formula & space group & system & method & remark & defect formation energy [eV] \\
\hline
Sr$_{2}$Ca$_{3}$LaTe$_{6}$ & C2/m & neutral tellurium vacancy (next to 3 Ca and 3 Sr), relative to the pure elements, supercell of 36 atoms & DFT (PBEsol) & - & 4.0 \\
Ti$_{8}$PdSi$_{2}$Sb$_{4}$ & C2 & neutral silicon vacancy, relative to the pure elements, supercell of 30 atoms & HSE06 hybrid DFT & doubtful: it includes the strain energy of another functional's geometry & 4.4 \\
MoPt$_{9}$In$_{2}$ & P4/mmm & neutral platinum vacancy (site 3 of 4), relative to the pure elements, supercell of 24 atoms & HSE06 hybrid DFT & doubtful: it includes the strain energy of another functional's geometry & 1.3 \\
HfZrInAl & P4mm & neutral hafnium interstitial, relative to the pure elements, supercell of 32 atoms & BEEF-vdW & doubtful: it includes the strain energy of another functional's geometry & 4.7 \\
Hf$_{3}$Si$_{2}$ & P4/mbm & neutral hafnium interstitial, 30-atom supercell, Hf-rich conditions & DFT-LDA & doubtful: it includes the strain energy of another functional's geometry & 4.3 \\
Sc$_{6}$WSb$_{2}$ & P31m & neutral antimony-on-scandium antisite (12-fold site), relative to the pure elements, supercell of 27 atoms & AM05 & doubtful: it includes the strain energy of another functional's geometry & 0.5 \\
Hf$_{3}$InN & Cmcm & neutral hafnium vacancy (14-fold site), relative to the pure elements, supercell of 30 atoms & OFR2 & doubtful: it includes the strain energy of another functional's geometry & 2.6 \\
Sc$_{2}$Pd$_{5}$Al & Pbam & neutral palladium vacancy (next to 2 Al, 6 Pd and 4 Sc), relative to the pure elements, supercell of 32 atoms & PET-MAD-S 1.6 (machine-learned potential) & - & 1.9 \\
Ba$_{2}$CdH$_{6}$ & I4/mmm & neutral hydrogen vacancy (12-fold site), relative to the pure elements, supercell of 45 atoms & HSE06 hybrid DFT & doubtful: it includes the strain energy of another functional's geometry & 1.1 \\
ScAuGa & P-6m2 & neutral gold-on-gallium antisite, relative to the pure elements, supercell of 36 atoms & DFT (PBEsol) & doubtful & 0.3 \\
Ta$_{3}$Nb$_{2}$Au & P4/mmm & neutral niobium-on-gold antisite, relative to the pure elements, supercell of 24 atoms & HSE06 hybrid DFT & doubtful: it includes the strain energy of another functional's geometry & -0.1 \\
TaCu$_{3}$ & P4/mmm & neutral copper vacancy (13-fold site), 32-atom supercell, Cu-rich conditions & r2SCAN meta-GGA & - & 1.4 \\
Nb$_{2}$PtGa$_{3}$ & P6$_{3}$/mmc & neutral niobium vacancy, relative to the pure elements, supercell of 36 atoms & DFT (PBEsol) & - & 2.9 \\
TiSn$_{2}$PtSe$_{8}$ & P1 & neutral selenium interstitial, relative to the pure elements, supercell of 24 atoms & HSE06 hybrid DFT & doubtful: it includes the strain energy of another functional's geometry & 1.1 \\
Zr$_{4}$AlC$_{3}$ & P6$_{3}$/mmc & neutral zirconium interstitial, relative to the pure elements, supercell of 48 atoms & DFT (PBEsol) & doubtful & 0.2 \\
Ca$_{2}$Pt$_{4}$NiGe$_{3}$ & P-4m2 & neutral interstitial carbon atom, relative to the pure elements, supercell of 30 atoms & DFT (PBEsol) & - & 2.2 \\
Zr4RhGa & I422 & neutral Rh-on-Zr antisite, 24-atom cell, from the pure elements & TM & doubtful: it includes the strain energy of another functional's geometry & 0.1 \\
NbTi$_{2}$C$_{3}$ & P-3m1 & neutral titanium vacancy, relative to the pure elements, supercell of 24 atoms & OFR2 & doubtful: it includes the strain energy of another functional's geometry & 7.7 \\
Mg$_{3}$ZnSn$_{2}$O$_{8}$ & Imm2 & neutral zinc-on-magnesium antisite (4-fold site), relative to the pure elements, supercell of 28 atoms & DFT (PBEsol) & - & 2.5 \\
Ni$_{7}$GaP$_{2}$ & I4/mmm & neutral nickel vacancy (10-fold site), relative to the pure elements, supercell of 50 atoms & HSE06 hybrid DFT & doubtful: it includes the strain energy of another functional's geometry & 1.3 \\
LaGaOSe$_{2}$ & Pca2$_{1}$ & neutral oxygen vacancy, relative to the pure elements, supercell of 40 atoms & r2SCAN+D3(BJ) & - & 5.9 \\
Ca$_{3}$MnNiO$_{6}$ & R-3c & neutral manganese vacancy, relative to the pure elements, supercell of 44 atoms & HSE06 hybrid DFT & not the ground state; doubtful: it includes the strain energy of another functional's geometry & 11.2 \\
La$_{2}$Pt$_{4}$NiGa$_{3}$ & P-4m2 & neutral nickel-on-platinum antisite (site 3 of 3), relative to the pure elements, supercell of 30 atoms & optPBE-vdW & doubtful: it includes the strain energy of another functional's geometry & 0.8 \\
LiSr$_{2}$RuO$_{6}$ & Fm-3m & neutral lithium-on-ruthenium antisite, relative to the pure elements, supercell of 40 atoms & LAK & doubtful: it includes the strain energy of another functional's geometry & 8.0 \\
ScTi2Al4 & I4/mmm & neutral H interstitial, 28-atom cell, from the pure elements & DFT (PBEsol) & - & -0.6 \\
MgGaAlSe$_{3}$Te & P1 & neutral gallium-on-tellurium antisite, relative to the pure elements, supercell of 35 atoms & WC & doubtful: it includes the strain energy of another functional's geometry & 2.5 \\
Y$_{2}$CrPt$_{3}$Si$_{4}$ & P-4m2 & neutral yttrium-on-platinum antisite (4-fold site), relative to the pure elements, supercell of 30 atoms & r2SCAN meta-GGA & - & 3.5 \\
BaCaZnS$_{3}$ & Cmcm & neutral calcium-on-barium antisite, relative to the pure elements, supercell of 36 atoms & SevenNet-0 (machine-learned potential) & - & 0.8 \\
CdZn$_{2}$O$_{3}$ & P2$_{1}$ & neutral zinc vacancy (site 1 of 2), relative to the pure elements, supercell of 24 atoms & r2SCAN meta-GGA & - & 6.0 \\
Sn$_{2}$GeSi$_{9}$ & P1 & neutral germanium-on-silicon antisite (site 6 of 9), relative to the pure elements, supercell of 24 atoms & r2SCAN meta-GGA & - & 0.0 \\
CsLaCdTe$_{3}$ & Cmcm & neutral lanthanum-on-cadmium antisite, relative to the pure elements, supercell of 36 atoms & SevenNet-0 (machine-learned potential) & - & -1.5 \\
W$_{2}$STe$_{3}$ & Pmn2$_{1}$ & neutral tungsten vacancy (next to 3 S and 3 Te), relative to the pure elements, supercell of 24 atoms & HSE06 hybrid DFT & doubtful: it includes the strain energy of another functional's geometry & 3.9 \\